Computed values

| formula | case | method | remark | total formation energy of the relaxed residual defects [eV] |
|---|---|---|---|---|
| antimony tritelluride | Te PKA, tetradymite structure, bonded to 3 Sb, 140-atom cell at 0 K, at r2SCAN+rVV10's lattice, kicked about 3° off the line of one of its bonds, away from that neighbour, 86° from pointing at a bonded neighbour, 122° from the c axis, on a line that passes 1.2 Å from the Te atom 3.7 Å ahead, one trajectory after a recoil of 11.9 eV | RPBE on r2SCAN geometries | not checked against measurements | 3.20 |